(10$\bar{1}$0)-oriented wurtzite aluminum nitride surface (space group P6$_3$mc), 8.1 Å thick layer / r2SCAN+D3(BJ) (remark: doubtful: it includes the strain energy of another functional's geometry) / surface formation energy 2.62 J/m2
PbGeSSe (space group Pmn21), (100) surface, 4.1 Å film / PET-OMAD-S (machine-learned potential) / surface formation energy 0.27 J/m2